DFT results

1. Mg4SnSe5 (#166), +1.12% shear strain between [0001] and [11-20]: GGA-PBEsol (remark: doubtful) average electron effective mass 0.27 m_0
2. AlB2-type zirconium boride, +1% uniaxial strain along [0001]: SevenNet-l3i5 (machine-learned potential) E_strain 1.163 meV/atom, uniaxial stress (tension positive) 3.578 GPa
3. Ta3VC4 (#221), +1.6% uniaxial strain along [001]: GGA-PBEsol mean density of states in a window of roughly ±0.2 eV centred on EF 0.444 states/eV per atom, E_strain 4.373 meV/atom, uniaxial stress (tension positive) 9.188 GPa
4. Ta3Os (Pm-3n), +0.75% uniaxial strain along [110]: mBEEF mean density of states in a window of roughly ±0.2 eV centred on EF 0.563 states/eV per atom, E_strain 0.721 meV/atom, uniaxial stress (tension positive) 1.943 GPa
5. AgNi2IO6 (#146): vdW-DF2 (remark: not the ground state) largest local spin magnetic moment μ_spin 1.526 μ_B
6. TaV5Nb (#2), at 10 GPa: PET-OMat-S (machine-learned potential) atomic volume 14.2 Å3/atom
7. CdSc2O4 (#111): HSE06 density 3.784 g/cm3, mean distance to the closest neighbouring atom 2.021 angstrom, a 4.810 angstrom, unit-cell edge length c 5.051 angstrom, average Sc-site bond length (4 nearest neighbors) 1.991 angstrom
8. BaOsF6 (#166), at 5 GPa: rMS-RPBEl largest local spin magnetic moment μ_spin 1.610 μ_B
9. TaAg8 (#139), at 4 GPa: GFN1-xTB (tight binding) atomic volume 17.9 Å3/atom
10. Ta4Mo3 (#139), +2% uniaxial strain along [100]: r²SCAN mean density of states in a window of roughly ±0.2 eV centred on EF 0.813 states/eV per atom, E_strain 4.376 meV/atom, uniaxial stress (tension positive) 4.705 GPa
11. PdInSb4 (#123): HSE06 mean density of states in a window of roughly ±0.2 eV centred on EF 0.384 states/eV per atom
12. Ag13In3 (#38): r²SCAN formation energy from the elements -0.03 eV per atom
13. InAlSe2 (Cm): PET-OMAD-S (machine-learned potential) VRH shear modulus G 14.64 GPa, E_Hill 36.23 GPa, polycrystalline Poisson's ratio ν (Hill average) 0.238, longitudinal wave velocity of the polycrystalline aggregate 2.965 km/s, isotropic aggregate VS 1.739 km/s, Debye temperature from elastic constants 194.5 K
14. La3Rh4Ge4 (Immm): BEEF-vdW formation energy from the elements -0.91 eV per atom
15. AlHf2NbO8 (I-4m2), -0.8% biaxial strain in the (001) plane: HSE06 onset energy of strong light absorption (abs. coeff. 10/μm) 5.656 eV, R(589 nm) 11.00 %, RI at 589 nm 1.992, 589 nm extinction coefficient 0.000, RI at 193 nm 2.494, 193 nm extinction coefficient 0.383
16. LaPdAl (#62): r²SCAN mean density of states in a window of roughly ±0.4 eV centred on EF 0.437 states/eV per atom
17. Ta8Sb (#139): PET-OMat-S (machine-learned potential) (remark: doubtful: the cell is unstable against strain in DFT) elastic stiffness coefficient c44 75.29 GPa, polycrystalline Poisson's ratio ν (Hill average) 0.359, longitudinal wave velocity of the polycrystalline aggregate 3.954 km/s, isotropic aggregate VS 1.853 km/s, Debye temperature from elastic constants 234.2 K
18. delta-tungstia: r²SCAN average electron effective mass 0.47 m_0 [experimental value: WO3 (P21/c): electron mass = 0.9 m_e (298 K, approximate value)]
19. La3GeS2 (#12), Immm order: r²SCAN atomic volume 27.4 Å3/atom
20. MgCd2HgTe4 (#156), P3m1 order with 30% unlike pairs: HSE06 atomic volume 35.0 Å3/atom
21. Ta2In2C (#166): r²SCAN formation energy from the elements -0.39 eV per atom
22. Ir2Rh4Al3Cd3 (#47): HSE03+SOC mean density of states in a window of roughly ±0.4 eV centred on EF 0.274 states/eV per atom
23. Sc8Ge4TeSe3 (#166): r²SCAN formation energy from the elements -1.37 eV per atom
24. Mg6Pd2AlGa (Pmm2), -1% uniaxial strain along [010]: r²SCAN (remark: doubtful) E_strain 0.577 meV/atom